Simulation summary

| Formula | Case | Method | Remark | log10 of the reverse rate constant in s⁻¹ at 250 °C |
|---|---|---|---|---|
| a-HfO$_{2}$ with an OH site density of 6.7 sites/nm² | reaction [C4H9S]* + LaCp3 → C5H5* + [C4H9S]La(C5H5)2* (LaCp3 = tris(cyclopentadienyl)lanthanum) at a full inhibitor layer of butanethiol (bound by BuSH + OH* → C4H9S* + H2O; 3.3 per nm²), 1.19 nm² periodic slab, gas held at 10 Pa | transition-state theory on r2SCAN+rVV10 | not checked against measurements; an unconfirmed saddle; in the adsorbed product the ligand only bridges to the surface; one patch of a glass that a learned potential made; with estimated vibrations | 7.3 |